Q: What does MACE-MPA-0 (machine-learned potential) give for pyrite-type RhO2 (1 1 0) (5.1 Å film)?
A: The surface energy per unit area is 1.21 J/m^2.

Q: What does r²SCAN+D3(BJ) give for I substituting for Se (site 2 of 7) in V2Pt2SSe7 (Pm) (1 in 14)?
A: The spin polarization ratio near the Fermi energy is 55.97 %, the total magnetization of the cell is 4.998 μ_B and the largest local spin magnetic moment μ_spin is 1.466 μ_B.

Task: estimate the r²SCAN result for hexagonal HfNiAl (10-10) (P-62m) (5.9 Å film).
Answer: surface energy per unit area 2.45 J/m^2

Task: estimate the GGA-PBEsol result for a sheet of GeSe (remark: doubtful).
Answer: EA 3.47 eV

Q: What does r²SCAN give for rhombohedral CoPt2Cu (10-10) (R-3m) (7.8 Å film)?
A: The workfunction is 5.05 eV.

Q: What does r²SCAN+rVV10 give for a neutral copper monovacancy in hexagonal Ni2Cu3Al3 (P-62m) (24-atom cell, from the pure elements)?
A: The E_f is 1.10 eV.

Task: estimate the TASK result for monoclinic Al2Se5 (C2/m).
Answer: hole effective mass m_h* harmonically averaged over directions 0.916 m₀

Q: What does OFR2 give for a slab cut parallel to the (100) plane of Au3Ag8 (about 9 Å thick ({510} on the underlying cubic axes), with Pd for the outermost Ag)?
A: The workfunction is 4.51 eV.

Q: What does r²SCAN+D3(BJ)-ATM give for a neutral aluminum monovacancy (site 1 of 3) in tetragonal Sr2Zn3Al4Si (P-4m2) (30-atom cell)?
A: The near-Fermi-level density of states (DOS, window half-width ≈ 0.4 eV) is 0.346 states/eV per atom.

Task: estimate the HSE result for monoclinic NdScO4 (Cm).
Answer: largest local spin magnetic moment μ_spin 2.868 μ_B

Task: estimate the r²SCAN result for SrCuO2 (Cmcm).
Answer: near-Fermi-level density of states (DOS, window half-width ≈ 0.4 eV) 0.177 states/eV per atom

Q: What does GGA-PBEsol give for tetragonal Sc2NiAl (P4/mmm)?
A: The θ_D from elastic constants is 410.6 K.

Task: estimate the PET-OMat-S (machine-learned potential) result for the (100) surface of YGa4 (Imma) (6.6 Å film).
Answer: surface energy per unit area 0.73 J/m^2

Task: estimate the r²SCAN result for tetragonal Nb3ON2 (P4/mmm) (remark: doubtful: the cell and its end members may not have kept one structure).
Answer: energy of mixing ΔE_mix (reference states: NbO and NbN, both in space group Pm-3m) -95.18 meV per atom

Q: What does GGA-PBEsol give for monoclinic Al6P5Sb (1 0 0) (C2) (11.8 Å film)?
A: The EA is 4.56 eV.

Q: What does GGA-PBEsol give for an oxygen-for-nitrogen substitution (site 2 of 5) in rhombohedral Hf3Ti4C2N5 (R3m) (20% O) (remark: doubtful: the average over energy may be far from the value at the Fermi level itself, and can even change the other way)?
A: The near-Fermi-level density of states (DOS, window half-width ≈ 0.4 eV) is 0.357 states/eV per atom.